compound & space group & theory & result \\
\hline
triclinic Bi$_{4}$O$_{5}$F$_{2}$ & P-1, No. 2 & r2SCAN shifted to the HSE06 gap & threshold energy for direct absorption of 1 per micrometer 3.81 eV; calculated optical absorption onset relative to E$_{g}$ 0.31 eV; threshold energy for direct absorption of 10 per micrometer 4.24 eV; α$_{dir}$(589 nm) 0.00 per μm; ideal solar cell efficiency η (thickness L = 0.5 μm, direct absorption) 0.2 % \\
tetragonal Ag$_{2}$PdF$_{6}$ & P4$_{2}$/mnm, No. 136 & r2SCAN shifted to the HSE06 gap & n$_{∞}$ 2.41; ion-clamped dielectric constant 5.81; index of refraction n for 589 nm light 3.76; Δn(λ → ∞) 0.237; Δn at 589 nm 0.955; threshold energy for direct absorption of 1 per micrometer 2.16 eV \\
monoclinic V$_{8}$WMo$_{4}$ & Cm, No. 8 & r2SCAN & ρλ product along the least favorable axis 21.8 ×10⁻¹⁶ Ω m² \\
SnCaSr$_{2}$N & P4/mmm & r2SCAN+rVV10 & spectral position of the reflectivity minimum 560 nm; R at the reflectance dip 20 % \\
Ta3Pt2N & P4132 & r2SCAN & E$_{f}$ -0.89 eV/atom \\
BaVTe3 & Cmc21 & r2SCAN+rVV10 & calculated band gap 0.00 eV \\
hexagonal Sc$_{3}$IrGa$_{3}$Si$_{2}$ & P-62m, No. 189 & r2SCAN & spectral position of the reflectivity minimum 500 nm; R at the reflectance dip 45 % \\
orthorhombic TaPd$_{2}$Cu & Pmmn, No. 59 & r2SCAN & electronic density of states at the Fermi level N(E$_{F}$) 0.48 per eV per atom \\
triclinic Pd$_{8}$BiSb$_{2}$ & P-1, No. 2 & r2SCAN & second-order elastic constant C$_{44}$ 36.2 GPa; second-order elastic constant C$_{55}$ 29.8 GPa; second-order elastic constant C$_{66}$ 37.8 GPa; second-order elastic constant C$_{14}$ -1.0 GPa; second-order elastic constant C$_{15}$ 9.1 GPa; second-order elastic constant C$_{16}$ 9.8 GPa \\
AgSbSCl2 & Cmcm & r2SCAN+rVV10 & V$_{zz}$ at the S nucleus -10.6 ×10²¹ V/m²; η$_{Q}$(S) 0.35; magnitude of the S quadrupole coupling constant 17.8 MHz; highest NQR transition frequency for S 9.06 MHz; V$_{zz}$ at the Cl nucleus 8.51 ×10²¹ V/m²; η$_{Q}$(Cl) 0.49 \\
Ba4Sr9Ca2 & P-1 & r2SCAN & average Ba Bader charge 0.28 e; average Sr Bader charge 0.07 e; average Ca Bader charge -0.87 e \\
orthorhombic GdSnGe & Cmcm, No. 63 & r2SCAN & magnitude of the Gd spin magnetic moment with spin-orbit coupling 7.10 μB \\